Within r²SCAN, a Zn atom (bonded to 5 O; to 4 O without the defect; 2.86 Å from the defect) at interstitial H (charge -1; as a hydroxyl; nearest metals Zn at 2.7 Å, In at 2.8 Å, In at 2.8 Å, In at 2.8 Å and Zn at 2.9 Å) in amorphous In-Ga-Zn oxide (In:Ga:Zn = 5:1:3) (remark: not checked against measurements; a learned potential made the glass; it may ionize in a larger cell; metals trap two of the electrons, and in HSE06 such forms are almost never as stable as charge +1; includes a lasting rearrangement of the glass; without the cell's charged background, about 0.2 eV higher per unit of positive charge; with the core hole its sign may differ) is found to have a Zn 1s binding energy shift without final-state effects, relative to the Zn average in the defect-free film of -0.51 eV and a change in the atom's initial-state Zn 1s binding energy on introducing the defect of -0.13 eV.